Relaxed structures from a DFT study of the reaction O-Hf(NEtMe)3* + O → O-HfO(NEtMe)2* + NEtMe (ligand's substitution by a radical; following O-H* + Hf(NEtMe)4 → O-Hf(NEtMe)3* + HNEtMe; the grafted Hf is bonded to two O of the surface) on hydroxylated monoclinic HfO2(-111), with 2.3 terminal OH and 2.3 bridging OH per nm²

They can include metastable forms and reference structures, such as a clean host or a free molecule. Learned potentials proposed many of the starting structures, and made any amorphous part.

A slab (C9H35Hf37N3O79, net moment 2 μB), relaxed in r2SCAN+rVV10 with the first 45 atoms held:
163
Lattice="11.8704 0 0 -4.9449 11.0328 0 0 0 30" pbc="T T F"
H 5.751 0.775 6.004
H 0.148 4.439 6
H 6.411 8.122 6.001
O 6.536 0.742 6.556
O 0.933 4.409 6.553
O 7.196 8.091 6.554
H 7.313 2.317 6.789
H 1.708 5.995 6.787
H -3.897 9.674 6.787
O 7.827 3.063 7.194
O 2.221 6.74 7.193
O -3.384 10.418 7.194
O 10.59 0.437 7.717
O 4.985 4.115 7.717
O -0.62 7.793 7.717
O 4.18 0.523 7.891
O -1.425 4.201 7.891
O 4.84 7.878 7.891
O 1.743 1.992 8.309
Hf 9.5 2.307 8.263
O 8.008 5.67 8.308
Hf 3.895 5.984 8.263
O 2.403 9.348 8.307
Hf -1.71 9.662 8.263
Hf 6.26 0.164 8.485
O 8.253 0.694 8.528
Hf 3.756 2.563 8.468
Hf 0.655 3.841 8.484
O 2.648 4.372 8.528
Hf -1.849 6.241 8.467
Hf 6.92 7.519 8.484
O -2.957 8.05 8.527
Hf 4.416 9.918 8.467
Hf 0.508 0.409 8.787
Hf 6.774 4.087 8.787
Hf 1.168 7.764 8.787
O 5.817 2.116 9.188
O 0.213 5.793 9.187
O 6.478 9.47 9.187
O -0.556 2.245 9.378
O 5.71 5.923 9.378
O 0.104 9.6 9.378
O 8.502 3.201 9.728
O 2.897 6.879 9.728
O -2.708 10.556 9.728
O 3.713 2.792 10.433
O -1.894 6.472 10.442
O 4.362 10.14 10.422
O 6.602 0.157 10.795
O 1.009 3.83 10.795
O 7.291 7.513 10.798
O 0.222 0.285 10.902
O 6.476 3.993 10.936
O 0.865 7.666 10.949
Hf 5.489 1.987 11.289
Hf -0.111 5.631 11.284
Hf 6.154 9.327 11.283
O -1.407 4.082 11.54
Hf 5.985 5.968 11.534
O 4.873 7.757 11.529
O 4.216 0.423 11.615
Hf -0.299 2.226 11.597
Hf 0.38 9.651 11.596
O 9.589 1.68 11.671
Hf 8.505 3.509 11.736
O 4.016 5.374 11.713
Hf 2.897 7.189 11.741
O -1.585 9.042 11.73
Hf -2.704 10.869 11.762
Hf 8.347 0.115 11.971
Hf 2.733 3.798 11.984
Hf -2.84 7.477 11.999
O 1.847 1.828 12.352
O 8.04 5.493 12.363
O 2.408 9.176 12.362
O 7.217 1.981 12.524
O 1.62 5.655 12.532
O -3.982 9.321 12.539
O 4.571 3.021 12.839
O 5.082 10.158 12.827
O -1.04 6.624 12.87
O -0.371 0.96 13.358
O -0.119 3.023 13.556
O 6.031 6.327 13.562
O 0.383 9.976 13.642
O 8.842 3.566 13.912
O 3.241 7.259 13.905
O -2.409 10.854 13.98
O 8.089 0.078 14.09
O 2.459 3.734 14.089
O -3.104 7.378 14.128
Hf 1.38 1.679 14.486
Hf 7.747 5.408 14.484
Hf 2.181 9.122 14.495
O 6.319 8.831 14.75
Hf 5.313 10.717 14.735
Hf 7.635 1.99 14.791
Hf 4.502 3.286 14.77
Hf 2.059 5.656 14.786
Hf -1.028 6.88 14.817
Hf -3.616 9.319 14.822
O 5.628 1.484 14.868
O 6.533 3.845 14.969
O 0.051 5.163 14.973
Hf 5.025 7.249 15.014
O 0.967 7.513 15.001
Hf -1.267 3.564 15.092
Hf -0.582 10.984 15.179
O 9.729 1.677 15.442
O 4.114 5.333 15.398
O 0.398 0.035 15.465
O 3.244 1.753 15.45
O -1.424 8.92 15.525
O 3.995 9.105 15.537
O -2.345 5.362 15.577
O 0.425 2.747 16.127
O 6.695 6.451 16.107
O 1.196 10.137 16.107
H 0.995 3.49 16.451
H 7.238 7.167 16.504
H 1.725 10.883 16.49
O 7.422 1.43 16.758
O 1.877 5.02 16.76
O -3.661 8.654 16.832
H 2.751 4.915 17.149
H 8.285 1.354 17.176
H 1.754 0.566 17.308
Hf -1.909 8.819 17.528
H 3.294 2.582 17.637
H 0.79 8.408 17.641
N -1.227 10.861 17.612
H -0.487 5.021 17.686
H 1.257 6.718 17.833
N -0.813 7.059 17.879
H -2.155 5.491 18.044
C 2.529 0.608 18.075
C 0.55 7.483 18.18
H 5.349 1.04 18.294
C -1.113 5.697 18.289
H 0.67 10.35 18.422
C 4.854 0.09 18.518
C 2.79 2.062 18.45
H 1.834 2.559 18.619
H 2.106 0.115 18.971
H 7.921 7.168 19.068
H 6.863 9.389 19.071
H 0.707 7.641 19.256
H 3.39 2.155 19.356
H 4.519 0.123 19.563
N -2.49 8.54 19.641
C -0.838 5.405 19.759
C 8.13 7.849 19.899
H -1.147 4.383 19.986
H 0.223 5.489 19.998
C 6.969 8.842 20.009
H 6.04 8.303 20.204
H -1.397 6.085 20.403
H -0.728 9.152 20.586
H 8.208 7.25 20.816
C -1.765 8.912 20.824
H 7.133 9.552 20.821
H -2.207 9.81 21.281
H -1.784 8.121 21.584

A slab (C9H35Hf37N3O79, net moment 2 μB), relaxed in r2SCAN+rVV10 with the first 45 atoms held:
163
Lattice="11.8704 0 0 -4.9449 11.0328 0 0 0 30" pbc="T T F"
H 5.751 0.775 6.004
H 0.148 4.439 6
H 6.411 8.122 6.001
O 6.536 0.742 6.556
O 0.933 4.409 6.553
O 7.196 8.091 6.554
H 7.313 2.317 6.789
H 1.708 5.995 6.787
H -3.897 9.674 6.787
O 7.827 3.063 7.194
O 2.221 6.74 7.193
O -3.384 10.418 7.194
O 10.59 0.437 7.717
O 4.985 4.115 7.717
O -0.62 7.793 7.717
O 4.18 0.523 7.891
O -1.425 4.201 7.891
O 4.84 7.878 7.891
O 1.743 1.992 8.309
Hf 9.5 2.307 8.263
O 8.008 5.67 8.308
Hf 3.895 5.984 8.263
O 2.403 9.348 8.307
Hf -1.71 9.662 8.263
Hf 6.26 0.164 8.485
O 8.253 0.694 8.528
Hf 3.756 2.563 8.468
Hf 0.655 3.841 8.484
O 2.648 4.372 8.528
Hf -1.849 6.241 8.467
Hf 6.92 7.519 8.484
O -2.957 8.05 8.527
Hf 4.416 9.918 8.467
Hf 0.508 0.409 8.787
Hf 6.774 4.087 8.787
Hf 1.168 7.764 8.787
O 5.817 2.116 9.188
O 0.213 5.793 9.187
O 6.478 9.47 9.187
O -0.556 2.245 9.378
O 5.71 5.923 9.378
O 0.104 9.6 9.378
O 8.502 3.201 9.728
O 2.897 6.879 9.728
O -2.708 10.556 9.728
O 3.714 2.794 10.433
O -1.894 6.473 10.443
O 4.361 10.139 10.422
O 6.602 0.157 10.794
O 1.009 3.831 10.795
O 7.291 7.512 10.798
O 0.222 0.285 10.902
O 6.476 3.993 10.936
O 0.866 7.665 10.947
Hf 5.488 1.988 11.289
Hf -0.112 5.632 11.287
Hf 6.154 9.326 11.283
O -1.406 4.082 11.541
Hf 5.985 5.968 11.535
O 4.873 7.757 11.531
O 4.216 0.423 11.612
Hf -0.298 2.227 11.597
Hf 0.38 9.65 11.586
O 9.59 1.68 11.672
Hf 8.506 3.51 11.737
O 4.016 5.375 11.713
Hf 2.898 7.188 11.742
O -1.584 9.043 11.728
Hf -2.707 10.87 11.761
Hf 8.348 0.115 11.97
Hf 2.733 3.798 11.986
Hf -2.838 7.477 12.002
O 1.848 1.829 12.351
O 8.04 5.493 12.364
O 2.404 9.175 12.365
O 7.218 1.98 12.521
O 1.621 5.654 12.535
O -3.982 9.32 12.536
O 4.57 3.021 12.841
O 5.081 10.16 12.826
O -1.04 6.626 12.875
O -0.366 0.963 13.359
O -0.118 3.025 13.557
O 6.03 6.324 13.563
O 0.38 9.979 13.633
O 8.842 3.567 13.912
O 3.24 7.261 13.907
O -2.413 10.858 13.973
O 8.086 0.075 14.089
O 2.458 3.728 14.095
O -3.106 7.378 14.129
Hf 1.384 1.682 14.488
Hf 7.746 5.408 14.486
Hf 2.184 9.122 14.499
O 6.315 8.83 14.746
Hf 5.313 10.718 14.734
Hf 7.634 1.989 14.788
Hf 4.503 3.281 14.774
Hf 2.058 5.656 14.789
Hf -1.029 6.884 14.828
Hf -3.619 9.318 14.824
O 5.63 1.477 14.851
O 6.533 3.842 14.974
O 0.052 5.165 14.975
Hf 5.025 7.247 15.014
O 0.967 7.517 14.998
Hf -1.267 3.566 15.094
Hf -0.583 10.969 15.146
O 9.729 1.677 15.439
O 4.116 5.331 15.395
O 0.394 0.034 15.459
O 3.257 1.745 15.464
O -1.429 8.928 15.523
O 3.991 9.106 15.539
O -2.346 5.361 15.578
O 0.424 2.746 16.127
O 6.694 6.451 16.109
O 1.171 10.143 16.112
H 0.997 3.482 16.459
H 7.235 7.169 16.506
H 1.703 10.894 16.486
O 7.418 1.418 16.75
O 1.887 5.026 16.764
O -3.671 8.655 16.826
H 2.765 4.927 17.146
H 8.278 1.337 17.174
H 1.636 0.502 17.277
Hf -1.923 8.828 17.54
H -0.377 5.055 17.556
H 0.733 8.549 17.678
N -1.363 10.857 17.744
H 2.745 1.757 17.769
H 1.325 6.894 17.788
N -0.768 7.071 17.827
C 2.43 0.732 17.99
H 5.144 1.242 18.049
H -2.035 5.446 18.032
C -0.988 5.686 18.218
C 0.557 7.58 18.166
H 0.627 10.619 18.444
C 4.757 0.309 18.478
H 8.149 6.738 18.957
H 6.713 8.736 19.08
H 0.695 7.691 19.251
C 1.833 0.673 19.392
H 4.52 0.504 19.53
H 1.038 1.419 19.461
N -2.526 8.319 19.589
H -3.556 10.728 19.592
C -0.601 5.346 19.651
H 0.473 5.439 19.812
C 8.243 7.405 19.82
H -0.875 4.309 19.854
C 6.921 8.161 19.983
H 6.109 7.45 20.14
H 2.559 0.891 20.177
H -1.122 5.982 20.368
H -1.002 9.392 20.536
H 8.437 6.783 20.703
C -1.854 8.755 20.782
H 6.956 8.839 20.838
H -1.505 7.911 21.389
H -2.532 9.346 21.415

A slab (C9H35Hf37N3O79, net moment 2 μB), relaxed in r2SCAN+rVV10 with the first 45 atoms held:
163
Lattice="11.8704 0 0 -4.9449 11.0328 0 0 0 30" pbc="T T F"
H 5.751 0.775 6.004
H 0.148 4.439 6
H 6.411 8.122 6.001
O 6.536 0.742 6.556
O 0.933 4.409 6.553
O 7.196 8.091 6.554
H 7.313 2.317 6.789
H 1.708 5.995 6.787
H -3.897 9.674 6.787
O 7.827 3.063 7.194
O 2.221 6.74 7.193
O -3.384 10.418 7.194
O 10.59 0.437 7.717
O 4.985 4.115 7.717
O -0.62 7.793 7.717
O 4.18 0.523 7.891
O -1.425 4.201 7.891
O 4.84 7.878 7.891
O 1.743 1.992 8.309
Hf 9.5 2.307 8.263
O 8.008 5.67 8.308
Hf 3.895 5.984 8.263
O 2.403 9.348 8.307
Hf -1.71 9.662 8.263
Hf 6.26 0.164 8.485
O 8.253 0.694 8.528
Hf 3.756 2.563 8.468
Hf 0.655 3.841 8.484
O 2.648 4.372 8.528
Hf -1.849 6.241 8.467
Hf 6.92 7.519 8.484
O -2.957 8.05 8.527
Hf 4.416 9.918 8.467
Hf 0.508 0.409 8.787
Hf 6.774 4.087 8.787
Hf 1.168 7.764 8.787
O 5.817 2.116 9.188
O 0.213 5.793 9.187
O 6.478 9.47 9.187
O -0.556 2.245 9.378
O 5.71 5.923 9.378
O 0.104 9.6 9.378
O 8.502 3.201 9.728
O 2.897 6.879 9.728
O -2.708 10.556 9.728
O 3.704 2.748 10.432
O -1.905 6.455 10.434
O 4.346 10.126 10.435
O 6.617 0.146 10.809
O 1.011 3.819 10.777
O 7.275 7.511 10.804
O 0.211 0.299 10.941
O 6.477 3.973 10.943
O 0.863 7.663 10.944
Hf 5.513 1.964 11.291
Hf -0.114 5.653 11.284
Hf 6.114 9.357 11.331
Hf -0.27 2.272 11.531
Hf 5.997 5.962 11.536
O 4.224 0.416 11.632
O -1.384 4.092 11.593
O 4.875 7.759 11.603
Hf 0.394 9.646 11.596
O 9.63 1.687 11.685
Hf 8.511 3.49 11.748
O 4.015 5.357 11.661
Hf 2.897 7.177 11.743
O -1.587 9.033 11.691
Hf -2.685 10.842 11.749
Hf 8.403 0.098 12.04
Hf 2.762 3.798 11.957
Hf -2.848 7.468 11.986
O 8.04 5.482 12.349
O 1.784 1.778 12.354
O 2.414 9.152 12.376
O 7.242 1.94 12.538
O 1.618 5.627 12.492
O -3.973 9.315 12.527
O 4.574 3.014 12.829
O -1.055 6.654 12.85
O 5.183 10.323 12.867
O -0.252 2.585 13.549
O 5.985 6.208 13.571
O 0.341 9.9 13.639
O 8.794 3.553 13.894
O 3.195 7.16 13.881
O 2.437 3.692 14.04
O -2.385 10.858 13.99
O -3.159 7.356 14.107
O 3.089 11.006 14.158
Hf 1.461 1.69 14.473
Hf 7.734 5.365 14.482
Hf 2.1 9.035 14.502
Hf -3.716 9.308 14.734
O 5.6 1.433 14.823
Hf 7.609 1.943 14.816
Hf 4.51 3.26 14.772
O 0.016 5.068 14.78
Hf 2.005 5.602 14.768
Hf -1.077 6.823 14.814
O 6.232 8.747 14.767
O 0.23 0.117 14.964
Hf -1.268 3.465 15.007
O 6.526 3.791 15.031
Hf 4.977 7.144 15.03
O 0.914 7.429 15.031
Hf 5.094 10.579 15.052
Hf -0.6 10.94 15.185
O 9.675 1.66 15.355
O 4.064 5.253 15.43
O 3.254 1.768 15.496
O -2.35 5.32 15.544
O -1.474 8.87 15.487
O 3.863 8.877 15.576
O 0.424 2.71 16.085
O 6.684 6.398 16.115
O 1.144 10.076 16.103
H 0.958 3.463 16.453
H 7.186 7.159 16.471
H 1.688 10.837 16.468
O 7.413 1.27 16.734
O 1.764 4.974 16.728
O -3.762 8.778 16.747
H 8.25 0.973 17.124
O 4.965 10.634 17.074
H 1.716 0.554 17.21
H 2.618 4.876 17.16
Hf -2.006 8.803 17.463
H 0.627 8.371 17.641
N -1.279 10.825 17.576
H 3.239 2.553 17.704
H -0.641 4.965 17.745
H 1.095 6.691 17.844
N -0.986 7.015 17.836
C 2.456 0.56 18.014
H -2.327 5.443 17.974
C 0.371 7.446 18.175
H 5.248 1.032 18.319
C -1.303 5.665 18.278
H 0.625 10.349 18.384
C 4.784 0.059 18.504
C 2.694 1.995 18.463
H 1.726 2.479 18.605
H 6.667 9.553 18.819
H 1.977 0.033 18.858
H 7.627 7.282 18.943
H 0.502 7.609 19.254
H 3.244 2.046 19.403
H 4.441 0.043 19.546
N -2.737 8.573 19.566
C -1.133 5.436 19.774
C 7.829 7.972 19.768
C 6.73 9.042 19.78
H -1.439 4.418 20.02
H 5.768 8.561 19.965
H -0.097 5.556 20.092
H -1.756 6.128 20.345
H -0.986 9.077 20.593
H 6.905 9.773 20.572
H 7.819 7.4 20.704
C -2.053 8.935 20.776
H -2.445 9.889 21.159
H -2.189 8.188 21.566

A slab (C6H27Hf37N2O79, net moment 1 μB), relaxed in r2SCAN+rVV10 with the first 45 atoms held:
151
Lattice="11.8704 0 0 -4.9449 11.0328 0 0 0 30" pbc="T T F"
H 5.751 0.775 6.004
H 0.148 4.439 6
H 6.411 8.122 6.001
O 6.536 0.742 6.556
O 0.933 4.409 6.553
O 7.196 8.091 6.554
H 7.313 2.317 6.789
H 1.708 5.995 6.787
H -3.897 9.674 6.787
O 7.827 3.063 7.194
O 2.221 6.74 7.193
O -3.384 10.418 7.194
O 10.59 0.437 7.717
O 4.985 4.115 7.717
O -0.62 7.793 7.717
O 4.18 0.523 7.891
O -1.425 4.201 7.891
O 4.84 7.878 7.891
O 1.743 1.992 8.309
Hf 9.5 2.307 8.263
O 8.008 5.67 8.308
Hf 3.895 5.984 8.263
O 2.403 9.348 8.307
Hf -1.71 9.662 8.263
Hf 6.26 0.164 8.485
O 8.253 0.694 8.528
Hf 3.756 2.563 8.468
Hf 0.655 3.841 8.484
O 2.648 4.372 8.528
Hf -1.849 6.241 8.467
Hf 6.92 7.519 8.484
O -2.957 8.05 8.527
Hf 4.416 9.918 8.467
Hf 0.508 0.409 8.787
Hf 6.774 4.087 8.787
Hf 1.168 7.764 8.787
O 5.817 2.116 9.188
O 0.213 5.793 9.187
O 6.478 9.47 9.187
O -0.556 2.245 9.378
O 5.71 5.923 9.378
O 0.104 9.6 9.378
O 8.502 3.201 9.728
O 2.897 6.879 9.728
O -2.708 10.556 9.728
O 3.696 2.755 10.429
O -1.908 6.452 10.441
O 4.363 10.118 10.432
O 6.606 0.145 10.79
O 1.005 3.827 10.786
O 7.287 7.506 10.806
O 0.209 0.292 10.941
O 6.473 3.979 10.934
O 0.862 7.662 10.949
Hf 5.494 1.974 11.289
Hf -0.126 5.664 11.312
Hf 6.155 9.329 11.291
Hf -0.267 2.274 11.533
Hf 5.999 5.959 11.538
O 4.224 0.413 11.629
O -1.385 4.082 11.605
O 4.887 7.77 11.611
Hf 0.387 9.637 11.61
O 9.625 1.674 11.667
Hf 8.512 3.483 11.746
O 4.019 5.367 11.662
Hf 2.9 7.182 11.742
O -1.587 9.03 11.706
Hf -2.683 10.849 11.754
Hf 8.355 0.118 11.976
Hf 2.756 3.808 11.959
Hf -2.819 7.448 12.025
O 1.777 1.789 12.347
O 2.437 9.159 12.35
O 8.036 5.461 12.361
O 7.226 1.945 12.501
O 1.627 5.642 12.499
O -3.967 9.309 12.528
O 4.563 3.021 12.825
O 5.206 10.351 12.838
O -1.068 6.629 12.888
O -0.278 2.536 13.561
O 5.978 6.206 13.573
O 0.372 9.886 13.637
O 8.798 3.482 13.898
O 3.203 7.198 13.902
O 2.423 3.698 14.032
O -2.391 10.894 13.98
O -3.188 7.316 14.14
O 3.098 11.031 14.079
Hf 1.479 1.695 14.487
Hf 7.735 5.342 14.484
Hf 2.096 9.042 14.491
O 6.25 8.747 14.731
Hf -3.668 9.312 14.73
O 5.601 1.441 14.807
Hf 7.588 1.928 14.813
Hf 4.503 3.268 14.776
O 0.008 5.024 14.798
Hf 1.99 5.603 14.782
Hf 5.133 10.566 14.795
Hf -1.097 6.786 14.94
O 0.217 0.104 14.955
Hf -1.269 3.418 15.031
O 6.52 3.792 15.019
Hf 4.985 7.154 15.014
O 0.92 7.42 15.021
Hf -0.615 10.952 15.227
O 9.671 1.555 15.432
O 4.063 5.274 15.42
O -1.53 8.862 15.368
O 3.252 1.814 15.508
O 9.492 5.229 15.558
O 3.93 9.01 15.567
O 0.425 2.676 16.098
O 6.683 6.408 16.117
O 1.208 10.069 16.081
H 0.963 3.424 16.472
H 7.195 7.163 16.462
H 1.696 10.795 16.537
O 1.781 4.936 16.725
O 7.367 1.39 16.772
O -3.767 8.906 16.758
H 2.644 4.827 17.136
H 8.213 1.346 17.227
O -1.235 10.728 17.156
N -1.001 7.027 17.355
Hf -1.961 8.979 17.387
H 0.671 8.332 17.481
H -0.796 4.291 17.695
H 9.148 5.929 17.779
H 1.03 6.663 17.908
C 0.266 7.443 17.982
C -1.76 6.146 18.248
C -1.068 4.836 18.6
H 0.118 7.669 19.055
H -1.729 4.21 19.203
H -0.141 4.997 19.151
H -1.965 6.674 19.207
H 7.592 7.99 19.235
H -0.549 10.998 19.372
N -2.622 9.21 19.614
C 7.923 8.75 19.941
H 7.224 9.595 19.868
H 0.056 9.627 20.316
C -0.615 10.487 20.333
C -2.04 10.06 20.623
H -2.695 10.942 20.714
H 7.876 8.37 20.967
H 4.675 0.132 21.114
H -2.118 9.545 21.593

A slab (C6H27Hf37N2O79, net moment 1 μB), relaxed in r2SCAN+rVV10 with the first 45 atoms held:
151
Lattice="11.8704 0 0 -4.9449 11.0328 0 0 0 30" pbc="T T F"
H 5.751 0.775 6.004
H 0.148 4.439 6
H 6.411 8.122 6.001
O 6.536 0.742 6.556
O 0.933 4.409 6.553
O 7.196 8.091 6.554
H 7.313 2.317 6.789
H 1.708 5.995 6.787
H -3.897 9.674 6.787
O 7.827 3.063 7.194
O 2.221 6.74 7.193
O -3.384 10.418 7.194
O 10.59 0.437 7.717
O 4.985 4.115 7.717
O -0.62 7.793 7.717
O 4.18 0.523 7.891
O -1.425 4.201 7.891
O 4.84 7.878 7.891
O 1.743 1.992 8.309
Hf 9.5 2.307 8.263
O 8.008 5.67 8.308
Hf 3.895 5.984 8.263
O 2.403 9.348 8.307
Hf -1.71 9.662 8.263
Hf 6.26 0.164 8.485
O 8.253 0.694 8.528
Hf 3.756 2.563 8.468
Hf 0.655 3.841 8.484
O 2.648 4.372 8.528
Hf -1.849 6.241 8.467
Hf 6.92 7.519 8.484
O -2.957 8.05 8.527
Hf 4.416 9.918 8.467
Hf 0.508 0.409 8.787
Hf 6.774 4.087 8.787
Hf 1.168 7.764 8.787
O 5.817 2.116 9.188
O 0.213 5.793 9.187
O 6.478 9.47 9.187
O -0.556 2.245 9.378
O 5.71 5.923 9.378
O 0.104 9.6 9.378
O 8.502 3.201 9.728
O 2.897 6.879 9.728
O -2.708 10.556 9.728
O 3.696 2.756 10.43
O -1.908 6.451 10.441
O 4.363 10.117 10.432
O 6.606 0.145 10.79
O 1.005 3.827 10.786
O 7.286 7.506 10.806
O 0.209 0.293 10.94
O 6.472 3.979 10.934
O 0.863 7.661 10.95
Hf 5.493 1.974 11.289
Hf -0.125 5.664 11.313
Hf 6.155 9.329 11.29
Hf -0.268 2.274 11.533
Hf 6 5.959 11.538
O 4.224 0.413 11.628
O -1.385 4.082 11.607
O 4.887 7.77 11.613
Hf 0.387 9.637 11.61
O 9.624 1.675 11.665
Hf 8.511 3.483 11.746
O 4.019 5.366 11.662
Hf 2.9 7.18 11.742
O -1.587 9.03 11.706
Hf -2.682 10.85 11.753
Hf 8.355 0.119 11.975
Hf 2.756 3.808 11.961
Hf -2.819 7.447 12.024
O 1.777 1.79 12.346
O 2.439 9.159 12.347
O 8.035 5.46 12.361
O 7.225 1.945 12.501
O 1.628 5.641 12.5
O -3.966 9.309 12.526
O 4.56 3.018 12.829
O 5.209 10.357 12.836
O -1.068 6.629 12.887
O -0.28 2.53 13.563
O 5.976 6.202 13.573
O 0.372 9.884 13.637
O 8.797 3.482 13.9
O 3.203 7.197 13.903
O 2.422 3.696 14.036
O -2.392 10.899 13.979
O 8.045 -0.001 14.077
O -3.188 7.312 14.137
Hf 1.479 1.695 14.485
Hf 7.733 5.341 14.484
Hf 2.1 9.042 14.487
O 6.249 8.747 14.719
Hf -3.667 9.311 14.724
O 5.597 1.441 14.81
Hf 7.585 1.928 14.814
Hf 4.5 3.265 14.781
O 0.006 5.023 14.793
Hf 1.988 5.604 14.785
Hf 5.134 10.566 14.794
Hf -1.097 6.785 14.94
O 0.22 0.105 14.971
Hf -1.271 3.418 15.031
O 6.517 3.792 15.018
Hf 4.986 7.154 15.014
O 0.918 7.422 15.016
Hf -0.613 10.945 15.233
O 9.672 1.556 15.436
O 4.059 5.273 15.423
O -1.54 8.867 15.363
O 3.245 1.81 15.523
O 9.491 5.227 15.562
O 3.933 9.011 15.565
O 0.423 2.681 16.104
O 6.682 6.408 16.115
O 1.218 10.069 16.073
H 0.959 3.437 16.469
H 7.194 7.163 16.464
H 1.7 10.791 16.541
O 1.77 4.947 16.732
O -3.773 8.886 16.741
O 7.367 1.393 16.773
H 2.633 4.844 17.144
H 8.212 1.352 17.228
O -1.204 10.708 17.163
N -0.999 7.03 17.345
H 0.699 8.299 17.412
Hf -1.966 8.969 17.387
H -0.796 4.317 17.772
H 9.142 5.946 17.772
H 1.614 0.815 17.856
C 0.242 7.491 17.993
H 0.984 6.69 18.068
C -1.777 6.18 18.255
C -1.093 4.88 18.658
H 0.192 0.522 18.878
C 1.233 0.846 18.874
H 0.048 7.86 19.023
H 1.28 1.878 19.224
H -0.183 5.058 19.232
H -2.003 6.734 19.195
H -1.768 4.267 19.258
N -2.928 9.62 19.394
H 7.73 7.92 19.54
H 3.139 0.295 19.688
C -2.843 11.004 19.797
H 6.933 9.459 19.94
C 7.869 8.892 20.009
H 1.775 0.081 20.837
H -3.787 8.756 21.077

A slab (C6H27Hf37N2O79, net moment 1 μB), relaxed in r2SCAN+rVV10 with the first 45 atoms held:
151
Lattice="11.8704 0 0 -4.9449 11.0328 0 0 0 30" pbc="T T F"
H 5.751 0.775 6.004
H 0.148 4.439 6
H 6.411 8.122 6.001
O 6.536 0.742 6.556
O 0.933 4.409 6.553
O 7.196 8.091 6.554
H 7.313 2.317 6.789
H 1.708 5.995 6.787
H -3.897 9.674 6.787
O 7.827 3.063 7.194
O 2.221 6.74 7.193
O -3.384 10.418 7.194
O 10.59 0.437 7.717
O 4.985 4.115 7.717
O -0.62 7.793 7.717
O 4.18 0.523 7.891
O -1.425 4.201 7.891
O 4.84 7.878 7.891
O 1.743 1.992 8.309
Hf 9.5 2.307 8.263
O 8.008 5.67 8.308
Hf 3.895 5.984 8.263
O 2.403 9.348 8.307
Hf -1.71 9.662 8.263
Hf 6.26 0.164 8.485
O 8.253 0.694 8.528
Hf 3.756 2.563 8.468
Hf 0.655 3.841 8.484
O 2.648 4.372 8.528
Hf -1.849 6.241 8.467
Hf 6.92 7.519 8.484
O -2.957 8.05 8.527
Hf 4.416 9.918 8.467
Hf 0.508 0.409 8.787
Hf 6.774 4.087 8.787
Hf 1.168 7.764 8.787
O 5.817 2.116 9.188
O 0.213 5.793 9.187
O 6.478 9.47 9.187
O -0.556 2.245 9.378
O 5.71 5.923 9.378
O 0.104 9.6 9.378
O 8.502 3.201 9.728
O 2.897 6.879 9.728
O -2.708 10.556 9.728
O 3.695 2.755 10.43
O -1.909 6.45 10.44
O 4.363 10.117 10.432
O 6.606 0.145 10.79
O 1.005 3.826 10.786
O 7.286 7.506 10.806
O 0.209 0.293 10.94
O 6.472 3.979 10.934
O 0.863 7.662 10.949
Hf 5.493 1.974 11.289
Hf -0.126 5.664 11.313
Hf 6.155 9.329 11.291
Hf -0.267 2.274 11.534
Hf 5.999 5.958 11.538
O 4.224 0.413 11.629
O -1.384 4.081 11.609
O 4.887 7.77 11.614
Hf 0.387 9.637 11.61
O 9.624 1.674 11.664
Hf 8.511 3.483 11.746
O 4.018 5.366 11.661
Hf 2.9 7.181 11.743
O -1.587 9.031 11.705
Hf -2.682 10.85 11.754
Hf 8.355 0.118 11.975
Hf 2.756 3.808 11.961
Hf -2.818 7.447 12.023
O 1.776 1.79 12.348
O 2.439 9.16 12.348
O 8.035 5.459 12.36
O 7.225 1.945 12.5
O 1.628 5.641 12.499
O -3.966 9.309 12.527
O 4.561 3.02 12.828
O 5.21 10.358 12.837
O -1.068 6.63 12.885
O -0.281 2.526 13.565
O 5.975 6.2 13.573
O 0.372 9.884 13.636
O 8.797 3.479 13.899
O 3.203 7.197 13.903
O 2.42 3.696 14.035
O -2.396 10.899 13.978
O -3.189 7.311 14.136
O 3.1 11.031 14.077
Hf 1.479 1.695 14.488
Hf 7.733 5.34 14.484
Hf 2.098 9.042 14.488
O 6.248 8.746 14.719
Hf -3.667 9.308 14.724
O 5.598 1.441 14.808
Hf 7.585 1.927 14.814
Hf 4.501 3.267 14.78
O 0.005 5.022 14.79
Hf 1.987 5.604 14.785
Hf 5.134 10.565 14.794
Hf -1.098 6.785 14.94
O 0.221 0.103 14.984
Hf -1.271 3.418 15.031
O 6.518 3.79 15.019
Hf 4.986 7.153 15.014
O 0.917 7.422 15.016
Hf -0.616 10.947 15.228
O 9.671 1.555 15.438
O 4.058 5.273 15.422
O -1.542 8.868 15.36
O 3.247 1.812 15.517
O 9.492 5.225 15.56
O 3.933 9.011 15.566
O 0.42 2.682 16.108
O 6.681 6.405 16.111
O 1.214 10.067 16.075
H 0.955 3.437 16.474
H 7.192 7.156 16.473
H 1.697 10.792 16.538
O 1.766 4.95 16.731
O -3.775 8.886 16.746
O 7.367 1.388 16.773
H 2.627 4.846 17.148
H 8.214 1.344 17.225
O -1.212 10.71 17.154
N -1.004 7.03 17.335
H 0.698 8.292 17.423
Hf -1.973 8.967 17.388
H 0.731 0.241 17.687
H 9.126 5.957 17.736
H -0.802 4.342 17.852
C 0.236 7.479 17.993
H 0.974 6.674 18.063
C -1.812 6.209 18.244
C 0.663 0.48 18.747
C -1.138 4.925 18.712
H -0.346 0.836 18.957
H 1.37 1.281 18.964
H 0.038 7.834 19.028
H -2.08 6.796 19.156
H -1.835 4.324 19.299
H -0.255 5.124 19.32
H 7.196 9.468 19.286
N -2.645 9.818 19.424
C -4.004 10.267 19.609
H -0.675 10.195 20.02
H 3.125 0.483 20.319
C -1.697 10.427 20.315
H -4.182 10.497 20.666
H -1.877 10.075 21.339
